When an Ag substitutional on Ga (Ag_Ga) in gallium nitride (GaN) (charge +1, spin 3/2, about C3v symmetry, nucleus: Ga with 4 N at 1.93 to 1.96 Å, 3.24 Å from the atom with the most spin, mean of 3 alike) is calculated with PBEsol on HSE06 geometries, the quadrupole coupling eQVzz/h of ⁶⁹Ga is 9.42 MHz and the net spin on the atom (in its Voronoi cell) is 0.004 electrons.

We ran r2SCAN on HSE06 geometries on a Cl substitutional on O neighboring a Li substitutional on Ga (Cl_O–Li_Ga) in beta-Ga2O3 in C2/m, #12 (charge 0, spin 1/2, on the Ga site with 4 O at a mean 1.84 Å and the O site with 3 Ga at a mean 1.91 Å, about C1 symmetry, nucleus: Ga with 4 O at 1.82 to 1.89 Å, 1.89 Å from the atom with the most spin) and found that its quadrupole coupling eQVzz/h of ⁶⁹Ga is -22.6 MHz and its net spin on the atom (in its Voronoi cell) is -0.006 electrons.